Simulation summary

crystal & space group & case & functional & remark & result \\
\hline
diamond cubic Si & Fd-3m & Bi on Si's site next to interstitial Cl & HSE06 & Bi_Si–Cl_i(+2) is lower with its parts further apart & complex binding energy (isolated defects minus complex) for Fermi level at the valence band maximum -0.46 eV; complex binding energy (isolated defects minus complex) for Fermi level in the middle of the gap -0.46 eV \\
As1 B1 Ba3 O3 & P6$_{3}$/mmc & vacancy on the As sublattice & r²SCAN with HSE06 band edges & further charges may be stable & photoluminescence linewidth at 300 K for recombination of a conduction-band electron with the defect in charge state +2 0.38 eV \\
GaSbAs (As content 24.4%) & F$\bar{4}$3m & random alloy & r²SCAN+rVV10 & - & ΔE$_{mix}$ 17.5 meV per atom; enthalpic interaction parameter 0.190 eV per shared site; calculated density 5.56 g/cm^3; departure of the cell volume from Vegard's law (positive if larger) 0.0 % \\
bismuth indium sulfide Bi$_{3}$In$_{5}$S$_{12}$ & C2/m & S interstitial & r²SCAN with HSE06 band edges & further charges may be stable & (+5/+4) defect level above the top of the valence band 0.55 eV; (+5/+4) defect level below the bottom of the conduction band 1.54 eV; (+4/+2) defect level above the top of the valence band 0.67 eV; (+4/+2) defect level below the bottom of the conduction band 1.43 eV; (+2/0) defect level above the top of the valence band 1.31 eV; (+2/0) defect level below the bottom of the conduction band 0.78 eV \\
Cm2SiBr2 & P-3m1 & - & r²SCAN+rVV10 & - & monolayer WF 4.67 eV; net moment μ$_{net}$ of the free-standing layer 14 μB per formula unit; out-of-plane distance between a layer's outermost nuclei 6.84 Å; monolayer strain on release from the crystal 0.0 %; interlayer spacing in the crystal 9.89 Å; shortest interlayer contact 3.90 Å \\
ZB GaAs & - & complex formed by a B-for-Ga substitution and a B-for-Ga substitution & HSE06 & - & complex binding energy (isolated defects minus complex) for Fermi level at the valence band maximum -0.15 eV; complex binding energy (isolated defects minus complex) for Fermi level in the middle of the gap -0.15 eV; complex binding energy (isolated defects minus complex) for Fermi level at the conduction band minimum -0.15 eV; complex binding energy (isolated defects minus complex) for neutral defects -0.15 eV \\
sulvanite-type Cu3TaS4 & P-43m & interstitial S & HSE06 & further charges may be stable & (+1/0) defect level above the top of the valence band 0.32 eV; (+1/0) defect level below the bottom of the conduction band 2.61 eV; (0/-2) defect level above the top of the valence band 2.86 eV; (0/-2) defect level below the bottom of the conduction band 0.06 eV \\
La1 O12 Sb5 & R$\bar{3}$m & (0001) surface, terminated by a half layer of La over Sb & r2SCAN & - & computed band gap at the surface 2.92 eV \\
Ac3 I1 S8 Si2 & C2/c & Mg-for-Ac substitution, site 8f at 0.2 0.38 0.68 & r²SCAN+rVV10 with HSE06 band edges & - & photoluminescence linewidth at 300 K for recombination of a conduction-band electron with the defect in charge state 0 0.55 eV \\
(Ta$_{0.25}$V$_{0.75}$)$_{2}$O$_{5}$ & C2/c & random alloy & r2SCAN & - & atomic volume 11 Å³/atom \\
silver chromium oxide Ag$_{2}$Cr$_{2}$O$_{7}$ & P$\bar{1}$ & (0 1 0) surface, terminated by a half layer of O over O, from the bulk band edges & r2SCAN & - & E$_{vac}$ − E$_{CBM}$ 5.6 eV \\
C3 Eu4 I3 Li1 N6 & P6$_{3}$/mmc & (11$\bar{2}$1) surface, terminated by N over Eu$_{2}$I & r2SCAN & - & E$_{vac}$ − E$_{F}$ 2.4 eV \\
diamond (C) & - & complex formed by a N substitutional and an O substitutional & HSE06 & - & (+1/0) defect level above the top of the valence band 2.42 eV; (+1/0) defect level below the bottom of the conduction band 2.88 eV; (0/-1) defect level above the top of the valence band 4.32 eV; (0/-1) defect level below the bottom of the conduction band 0.98 eV \\
lanthanum aluminum oxide LaAlO$_{3}$ & Cmcm & La interstitial, in the growth that favours it most & r²SCAN with HSE06 band edges & further charges may be stable & formation energy at the VBM for charge state +3 -10.45 eV; formation energy at the VBM for charge state +2 -5.43 eV \\
Sc(TeO3)F & Pnna & Sb on Te's site & r²SCAN with HSE06 band edges & - & (0/-1) defect level above the top of the valence band 1.77 eV; (0/-1) defect level below the bottom of the conduction band 2.83 eV \\
intermetallic ScVPt$_{2}$Sn$_{2}$ & Pmn2$_{1}$ & (0 1 0) surface, terminated by ScSn over Pt & r2SCAN & - & outward relaxation of surface Sn atoms relative to the slab center 0.08 Å; outward relaxation of surface Sc atoms relative to the slab center -0.01 Å \\
sodium silver bismuth phosphide Na$_{4}$Ag$_{2}$BiP & Amm2 & - & r2SCAN & - & enthalpy of formation -0.4 eV atom⁻¹ \\
As1 Cd1 Sb1 Sn1 & Cc & (0 2 1) surface, terminated by CdSn over CdSn and Sb$_{2}$As$_{2}$ and, on the other side, terminated by Sb$_{2}$As$_{2}$ over CdSn & r²SCAN+rVV10 & - & mean E$_{surf}$ 0.55 J/m2; average isotropic surface stress (positive = tensile) 0.3 N/m \\
intermetallic LaPdSn$_{2}$ & Cmcm & (0 0 1) surface, terminated by LaPdSn$_{2}$ over LaPdSn$_{2}$ & r2SCAN & - & surface energy per unit area 0.8 J/m2 \\
cesium lanthanum copper selenide CsLa$_{2}$CuSe$_{4}$ & Cmcm & (1 3 0) surface, terminated by a half layer of Cu over Cs & r²SCAN+rVV10 & - & average surface stress (f$_{xx}$ + f$_{yy}$)/2 (positive in tension) 0.6 N/m \\
strontium calcium oxide Sr$_{2}$CaO$_{3}$ & P$\bar{3}$m1 & La-for-Sr substitution & r²SCAN with HSE06 band edges & - & (+1/0) defect level above the top of the valence band 4.84 eV; (+1/0) defect level below the bottom of the conduction band 0.03 eV \\
zircon-type LuVO4 & I41/amd & Mo on V's site & r²SCAN with HSE06 band edges & further charges may be stable & (+1/0) defect level above the top of the valence band 3.63 eV; (+1/0) defect level below the bottom of the conduction band 0.85 eV \\
ZrNb3Ga2C2 & P3m1 & neutral C vacancy, site 1c at 2/3 1/3 0.41, C-rich & r2SCAN & - & formation energy without structural relaxation 2.68 eV; change in total magnetization 0.0 μ_B \\
LiNbO3-type MgSnO$_{3}$ & - & O interstitial & r²SCAN with HSE06 band edges & - & (+2/+1) defect level above the top of the valence band 0.73 eV; (+2/+1) defect level below the bottom of the conduction band 3.41 eV; (+1/0) defect level above the top of the valence band 1.29 eV; (+1/0) defect level below the bottom of the conduction band 2.85 eV; (0/-2) defect level above the top of the valence band 3.46 eV; (0/-2) defect level below the bottom of the conduction band 0.69 eV \\